DFT results

FeTl2BiO6 [#146] was studied in HSE06 (remark: not the ground state), where its bulk modulus K equals 150 GPa.
Within MACE-MPA-0 (machine-learned potential), Mo3NbTa2 [#139] (-2.25% biaxial strain in the (001) plane) is found to have a volume of 16.4 Å³/atom.
Au2SiO3 [P21/m] was studied in G0W0+BSE, where its binding energy of the first direct exciton equals 0.718 eV and its lowest bright exciton energy equals 2.312 eV.
Bi2Ba3N7 [#139] was studied in MACE-MPA-0 (machine-learned potential), where its elastic stiffness constant C44 equals 13.44 GPa, its ν (Hill average) equals 0.337, its aggregate compressional wave velocity V_P equals 3.892 km s⁻¹, its isotropic aggregate V_S equals 1.928 km s⁻¹ and its Debye characteristic temperature from elastic data equals 242.3 K.
Within r²SCAN, GaIn4N5 [#82] is found to have a volume of 14.7 Å³/atom.
Within r²SCAN, HfAg3F7 [#160] is found to have a strong-absorption edge at α = 10 × 10⁴ cm⁻¹ of 3.327 eV, an optical reflectance for 589 nm light of 8.907 %, a real refractive index (589 nm) of 1.849, a k at 589 nm of 0.051, a real refractive index (193 nm) of 1.789 and a k at 193 nm of 0.411.
Within PBEsol, Si4SO7 [R3] is found to have a CBM effective mass of 0.32 m₀.
Within LDA, Ag7Rh [#225] (remark: doubtful: it includes the strain energy of another functional's geometry) is found to have a ΔE_f of 0.10 eV atom⁻¹.
BiSbSi2O7 [#5] was studied in B3PW91, where its calculated minimum direct band gap equals 3.774 eV and its median energy of optical excitations equals 9.173 eV.
Within PBEsol, MnMo7 [P4/mmm] (-0.8% biaxial strain in the (100) plane) is found to have a net magnetization of 0.16 Bohr magnetons per atom.
Within PET-MAD-S 1.6+D3(BJ) (machine-learned potential), InCdKCl6 [#149] is found to have an elastic stiffness constant C44 of 9.88 GPa, a ν (Hill average) of 0.319, an aggregate compressional wave velocity V_P of 3.168 km s⁻¹, an isotropic aggregate V_S of 1.632 km s⁻¹ and a Debye characteristic temperature from elastic data of 178.1 K.
Within HSE06+D3, Pt2ZrS2Se4 [#8] is found to have a cell length a of 18.30 angstrom, a lattice parameter b of 3.667 angstrom, a lattice parameter c of 5.894 angstrom, a volumetric mass density of 7.235 g cm⁻³, a mean nearest-neighbour (NN) spacing of 2.469 angstrom and a β angle of the conventional unit cell of 90.91 °.